DFT results

PBEsol ΔSCF on r2SCAN geometries run on wurtzite AlN (P63mc), interstitial C, charge +2, atom: C with 1 N at 1.19 Å and 1 Al at 1.92 Å, part of the defect (remark: such values missed their lab check) finished: core-level C 1s binding-energy shift (relative to C on N's site at charge -1) = 7.31 eV
PBEsol ΔSCF on r2SCAN geometries run on C (#227), H in an interstitial position, charge -1, atom: C with 1 H at 1.16 Å and 3 C at 1.47 Å, 1.2 Å from the defect (remark: such values missed their lab check; it made C-H's shift too negative) finished: core-level C 1s binding-energy shift (relative to the perfect crystal) = -3.79 eV
RPBE ΔSCF on r2SCAN+rVV10 geometries run on Ru(0001), with a full layer of H in fcc hollows, C atom (in C7H20NSi, which has no bond to the surface; bonded to 2 H, C and N; one of 2 alike) of reacted SiMe3(NEt2) (turned into C7H20NSi (with H from the slab, with no bond to the surface)), coverage 0.99 per nm² (remark: not checked against measurements; other products may be lower; the hole is probably overscreened in this small cell) finished: core-level C 1s binding-energy shift (relative to C bonded to 2 H, N and C in gaseous SiMe3(NEt2), after adding the adsorbate-free surface's work function) = 0.76 eV
RPBE ΔSCF on r2SCAN+rVV10 geometries run on (2×2)-O_fcc/Ir(111) at θ_O = 0.25, C atom (bonded to 4 C) of intact adsorbed dicobalt hexacarbonyl tert-butylacetylene, surface concentration Γ = 0.98 nm⁻² (remark: not checked against measurements; at best metastable, as a reacted form is lower) finished: core-level C 1s binding-energy shift (relative to C bonded to 4 C in gaseous CCTBA, after adding the adsorbate-free surface's work function) = -0.56 eV
r2SCAN ΔSCF on r2SCAN+rVV10 geometries run on bare, distorted (100) surface of cubic TaN, C atom (bonded to N and 2 C) of intact adsorbed aniline, surface concentration Γ = 0.65 nm⁻² (remark: not checked against measurements; the thin slab distorts; the surface is metastable, as it has a lower form; the slab is probably too thin, so it may be 0.4 eV off) finished: core-level C 1s binding-energy shift (relative to C bonded to N and 2 C in gaseous aniline, after adding the adsorbate-free surface's work function) = -2.37 eV, initial-state part of the C 1s shift (relative to C bonded to N and 2 C in gaseous aniline, after adding the adsorbate-free surface's work function) = 0.93 eV, final-state (screening) part of the C 1s shift (relative to C bonded to N and 2 C in gaseous aniline, after adding the adsorbate-free surface's work function) = -3.30 eV
PBEsol ΔSCF on r2SCAN+rVV10 geometries run on clean RuAl(110) slab, C atom (bonded to O and Co; one of 3 alike) of intact adsorbed dicobalt hexacarbonyl tert-butylacetylene, surface concentration Γ = 1.00 nm⁻² (remark: not checked against measurements; at best metastable, as a reacted form is lower) finished: core-level C 1s binding-energy shift (relative to C bonded to O and Co in gaseous CCTBA, after adding the adsorbate-free surface's work function) = -1.98 eV
PBEsol ΔSCF on r2SCAN+rVV10 geometries run on adsorbate-free W (110) facet, C atom (in C10H10Hf; bonded to H, 2 C and Hf; one of 7 alike) of reacted HfCp2Me2 (split into C10H10Hf (on W) and 2 × CH3 (on W)), surface concentration Γ = 0.88 nm⁻² (remark: not checked against measurements; other products may be lower) finished: core-level C 1s binding-energy shift (relative to C bonded to H, 2 C and Hf in gaseous HfCp2Me2, after adding the adsorbate-free surface's work function) = -0.62 eV
PBEsol ΔSCF on r2SCAN+rVV10 geometries run on pristine (-111) facet of m-ZrO2, C atom (bonded to H and 2 C; one of 5 alike) of intact adsorbed aniline, surface concentration Γ = 0.75 nm⁻² (remark: not checked against measurements) finished: core-level C 1s binding-energy shift (relative to C bonded to H and 2 C in gaseous aniline, 1.39 and 1.39 Å from its heavy neighbours) = -0.10 eV
r2SCAN ΔSCF on r2SCAN+rVV10 geometries run on amorphous SiO2 surface with OH at an areal density of 4.1 nm⁻², C atom (in C5H13O2Si; bonded to 2 H, C and Si) of the adsorbed product of the step O-H* + Si(nPr)(OMe)3 → O-Si(nPr)(OMe)2* + MeOH, surface concentration Γ = 0.69 nm⁻² (remark: not checked against measurements; one small patch, and a learned potential made the glass; the surface is metastable, as it has a lower form; the product may have lower forms) finished: core-level C 1s binding-energy shift (relative to C bonded to 2 H, C and Si in gaseous Si(nPr)(OMe)3) = 0.60 eV, initial-state part of the C 1s shift (relative to C bonded to 2 H, C and Si in gaseous Si(nPr)(OMe)3) = 1.11 eV, final-state (screening) part of the C 1s shift (relative to C bonded to 2 H, C and Si in gaseous Si(nPr)(OMe)3) = -0.51 eV
RPBE ΔSCF on r2SCAN+rVV10 geometries run on CoSi2(111) without adsorbates, its outer trilayer consisting of one Co plane between two Si planes, C atom (bonded to 3 H and C; C-C 1.52 Å) of intact adsorbed acetylacetone (enol), surface concentration Γ = 0.91 nm⁻² (remark: not checked against measurements) finished: core-level C 1s binding-energy shift (relative to C bonded to 3 H and C in gaseous Hacac, 1.50 Å from its heavy neighbour, after adding the adsorbate-free surface's work function) = -1.43 eV
PBEsol ΔSCF on r2SCAN+rVV10 geometries run on bare, unpassivated amorphous InGaZnO4, C atom (in CHO2; bonded to H and 2 O) of reacted HCOOH (split into CHO2 (on In and Zn) and H (on O)), surface concentration Γ = 0.86 nm⁻² (remark: not checked against measurements; one small patch, and a learned potential made the glass; other products may be lower; less sure, as electrons probably drifted into a level that the hole pulls down) finished: core-level C 1s binding-energy shift (relative to C bonded to H and 2 O in gaseous HCOOH) = -1.15 eV
PBEsol ΔSCF on r2SCAN+rVV10 geometries run on O-covered Mo(110) (0.50 ML, threefold sites, 2×1), C atom (in C2H5; bonded to 3 H and C) of reacted AlEt3 (split into C4H10Al (on O) and C2H5 (on Mo)), surface concentration Γ = 0.89 nm⁻² (remark: not checked against measurements; other products may be lower) finished: core-level C 1s binding-energy shift (relative to C bonded to 3 H and C in gaseous AlEt3, after adding the adsorbate-free surface's work function) = -1.04 eV
HSE06 ΔSCF on r2SCAN+rVV10 geometries run on Si(100)-(2×1), with one Cl on each dimer atom, C atom (in C2H6N; bonded to 3 H and N; one of 4 alike) of reacted Sn(NMe2)4 (split into C4H12Cl2N2Sn (with Cl2 from the slab, with no bond to the surface) and 2 × C2H6N (on Si)), coverage 0.85 per nm² (remark: not checked against measurements; other products may be lower) finished: core-level C 1s binding-energy shift (relative to C bonded to 3 H and N in gaseous Sn(NMe2)4) = -0.64 eV
HSE06 ΔSCF on r2SCAN geometries run on sapphire (Al2O3), pair made of substitutional C on the Al site and H in an interstitial position, charge +2, atom: C with 3 O at 1.29 Å, part of the defect (remark: such values missed their lab check) finished: core-level C 1s binding-energy shift (relative to C on Al's site at charge +1) = 0.37 eV
r2SCAN ΔSCF on r2SCAN+rVV10 geometries run on Si0.5Ge0.5(100)-(2×1), with one H on each dimer atom, C atom (in C5H9O2; bonded to 2 C and O) of reacted acetylacetone (enol) (turned into C5H9O2 (with H from the slab, on Si)), coverage 0.82 per nm² (remark: not checked against measurements; one random arrangement of the alloy; other products may be lower) finished: core-level C 1s binding-energy shift (relative to C bonded to O and 2 C in gaseous Hacac, 1.25, 1.43 and 1.50 Å from its heavy neighbours) = -2.20 eV, initial-state part of the C 1s shift (relative to C bonded to O and 2 C in gaseous Hacac, 1.25, 1.43 and 1.50 Å from its heavy neighbours) = -0.65 eV, final-state (screening) part of the C 1s shift (relative to C bonded to O and 2 C in gaseous Hacac, 1.25, 1.43 and 1.50 Å from its heavy neighbours) = -1.55 eV
PBEsol ΔSCF on r2SCAN geometries run on 4H-SiC, substitutional Y on the Si site, 4H polytype, charge -1, on the Si site with 4 C at 1.88 to 1.89 Å, atom: C with 3 Si at 1.81 to 1.82 Å and 1 Y at 2.22 Å, 2.2 Å from the defect (remark: such values missed their lab check) finished: core-level C 1s binding-energy shift (relative to the same site in the perfect crystal) = -1.47 eV, core-level C 1s binding-energy shift (relative to the mean over C's sites in the perfect crystal) = -1.50 eV
r2SCAN ΔSCF on r2SCAN+rVV10 geometries run on bare C54-phase TiSi2(001), C atom (bonded to 2 H and 2 C) of intact adsorbed EtCOOH, surface concentration Γ = 0.64 nm⁻² (remark: not checked against measurements; the thin slab distorts; the surface is metastable, as it has a lower form; a bond of the surface opens) finished: core-level C 1s binding-energy shift (relative to C bonded to 2 H and 2 C in gaseous EtCOOH, after adding the adsorbate-free surface's work function) = -1.97 eV, initial-state part of the C 1s shift (relative to C bonded to 2 H and 2 C in gaseous EtCOOH, after adding the adsorbate-free surface's work function) = 0.14 eV, final-state (screening) part of the C 1s shift (relative to C bonded to 2 H and 2 C in gaseous EtCOOH, after adding the adsorbate-free surface's work function) = -2.11 eV
HSE06 ΔSCF on r2SCAN+rVV10 geometries run on hydroxylated anatase TiO2(001) at a terminal OH coverage of 4.7 nm⁻², C atom (in C3H9Si; bonded to 3 H and Si; one of 3 alike) of the adsorbed product of the step O-H* + SiMe3(NMe2) → O-SiMe3* + HNMe2, surface concentration Γ = 0.78 nm⁻² (remark: not checked against measurements; the real surface's full reconstruction is left out; the product may have lower forms) finished: core-level C 1s binding-energy shift (relative to C bonded to 3 H and Si in gaseous SiMe3(NMe2)) = -0.50 eV
r2SCAN ΔSCF on r2SCAN+rVV10 geometries run on bare Rh(111), C atom (bonded to 3 H and C) of intact adsorbed EtSH, coverage 1.01 per nm² (remark: not checked against measurements; at best metastable, as a reacted form is lower; the hole is probably overscreened in this small cell) finished: core-level C 1s binding-energy shift (relative to C bonded to 3 H and C in gaseous EtSH, after adding the adsorbate-free surface's work function) = -0.65 eV, final-state (screening) part of the C 1s shift (relative to C bonded to 3 H and C in gaseous EtSH, after adding the adsorbate-free surface's work function) = -1.96 eV
PBEsol ΔSCF on r2SCAN+rVV10 geometries run on clean NiAl(110) slab, C atom (in C4F4; bonded to F and C, and to Ni and Al of the surface) of reacted hexafluorobutadiene (split into 2 × F (on Al) and C4F4 (on Al and Ni)), surface concentration Γ = 1.08 nm⁻² (remark: not checked against measurements; other products may be lower) finished: core-level C 1s binding-energy shift (relative to C bonded to 2 F and C in gaseous C4F6, after adding the adsorbate-free surface's work function) = -5.49 eV
HSE06 ΔSCF on r2SCAN+rVV10 geometries run on hydroxylated monoclinic HfO2(-111) surface (2.3 terminal OH/nm², 2.3 bridging OH/nm²), C atom (bonded to H and 2 C; one of 2 alike) of intact adsorbed thiophene, surface concentration Γ = 0.76 nm⁻² (remark: not checked against measurements) finished: core-level C 1s binding-energy shift (relative to C bonded to H and 2 C in gaseous thiophene) = -0.47 eV
PBEsol ΔSCF on r2SCAN+rVV10 geometries run on clean (010) face of orthorhombic NiSi (Pnma, shortest axis b), C atom (bonded to 2 O and C, and to Si of the surface) of intact adsorbed acetic acid, surface concentration Γ = 0.89 nm⁻² (remark: not checked against measurements; the thin slab distorts; the surface is metastable, as it has a lower form; at best metastable, as a reacted form is lower) finished: core-level C 1s binding-energy shift (relative to C bonded to 2 O and C in gaseous AcOH, after adding the adsorbate-free surface's work function) = -3.51 eV
PBEsol ΔSCF on r2SCAN+rVV10 geometries run on bare Co(0001), C atom (in C6H15NSi; bonded to H, N and 2 C; one of 2 alike) of reacted SiH3(NiPr2) (split into C6H15NSi (on Co) and 2 × H (on Co)), coverage 1.19 per nm² (remark: not checked against measurements; other products may be lower; the hole is probably overscreened in this small cell) finished: core-level C 1s binding-energy shift (relative to C bonded to H, N and 2 C in gaseous SiH3(NiPr2), after adding the adsorbate-free surface's work function) = -0.39 eV
r2SCAN ΔSCF on r2SCAN+rVV10 geometries run on adsorbate-free Al (111) facet, C atom (bonded to 2 C and N) of intact adsorbed aniline, surface concentration Γ = 0.91 nm⁻² (remark: not checked against measurements) finished: core-level C 1s binding-energy shift (relative to C bonded to N and 2 C in gaseous aniline, after adding the adsorbate-free surface's work function) = -1.15 eV, initial-state part of the C 1s shift (relative to C bonded to N and 2 C in gaseous aniline, after adding the adsorbate-free surface's work function) = 1.40 eV, final-state (screening) part of the C 1s shift (relative to C bonded to N and 2 C in gaseous aniline, after adding the adsorbate-free surface's work function) = -2.55 eV